fluorite CaF<sub>2</sub>, In diffusing interstitially, path: the lowest for long-range travel, charge +1; DFT-r2SCAN (remark: depends on the cell's size; a rival form or path lies close; not checked against measurements); migration barrier at a hydrostatic volume change of -1.5% 1.666 eV; migration barrier at a hydrostatic volume change of +1.5% 1.673 eV; migration barrier at -2% biaxial strain in the (001) plane in the most favourable orientation 1.614 eV; migration barrier at +2% biaxial strain in the (001) plane in the most favourable orientation 1.575 eV; migration barrier at -1% strain under uniaxial stress along [110] in the most favourable orientation 1.577 eV; migration barrier at +1% strain under uniaxial stress along [110] in the most favourable orientation 1.550 eV
W (Im-3m), V<sub>W</sub>-mediated Ni<sub>W</sub> diffusion, path: the lowest for long-range travel; DFT-PBEsol (remark: this method missed its lab check); migration barrier at a hydrostatic volume change of -1.5% 1.587 eV; migration barrier at a hydrostatic volume change of +1.5% 1.588 eV; migration barrier at -2% biaxial strain in the (110) plane in the most favourable orientation 1.479 eV; migration barrier at +2% biaxial strain in the (110) plane in the most favourable orientation 1.476 eV; migration barrier at -1% strain under uniaxial stress along [100] in the most favourable orientation 1.575 eV; migration barrier at +1% strain under uniaxial stress along [100] in the most favourable orientation 1.574 eV
theta-Al<sub>2</sub>O<sub>3</sub>, Mn diffusing interstitially, path: the lowest for long-range travel along one line, charge +2; DFT-r2SCAN (remark: a rival form or path lies close; the supercell may bias an open shell's anisotropy; not checked against measurements); migration barrier at a hydrostatic volume change of -1.5% 0.900 eV; migration barrier at a hydrostatic volume change of +1.5% 0.861 eV; migration barrier at +2% biaxial strain in the (001) plane 0.761 eV; migration barrier at -1% strain under uniaxial stress along [100] 0.886 eV; migration barrier at +1% strain under uniaxial stress along [100] 0.876 eV
HfSiO<sub>4</sub> (I4<sub>1</sub>/amd), Zr diffusing interstitially, path: the lowest for long-range travel along one line, charge +4; DFT-r2SCAN (remark: a rival form or path lies close; not checked against measurements); migration barrier at a hydrostatic volume change of -1.5% 1.269 eV; migration barrier at a hydrostatic volume change of +1.5% 1.193 eV; migration barrier at -2% biaxial strain in the (001) plane 1.820 eV; migration barrier at +2% biaxial strain in the (001) plane 0.502 eV; migration barrier at -1% strain under uniaxial stress along [100] in the most favourable orientation 1.420 eV; migration barrier at +1% strain under uniaxial stress along [100] in the most favourable orientation 1.106 eV